First-principles data

According to r2SCAN, Sc3AsS (P21/m) has a DOS near E$_F$ (about ±0.4 eV) of 0.609 states/eV per atom. At the r²SCAN+SOC level, Ag$_3$CuPt$_6$Ti$_2$ (Cm, #8) shows a DOS near E$_F$ (about ±0.4 eV) of 0.421 states/eV per atom and an energy relative to the composition-weighted average of TiPt$_3$Ag$_2$ and TiPt$_3$Cu$_2$ in their Cmmm forms of 15.82 meV per atom. According to AM05, Mn$_2$CrSi (P4/mmm, #123) has a DOS near E$_F$ (about ±0.4 eV) of 0.796 states/eV per atom. According to r2SCAN, RhNiMo$_2$Ti$_4$ (P4/mmm, #123) has a DOS near E$_F$ (about ±0.4 eV) of 0.609 states/eV per atom and an energy relative to the composition-weighted average of Ti$_2$MoNi and Ti$_2$MoRh in their Fm$\bar{3}$m forms of -5.382 meV per atom.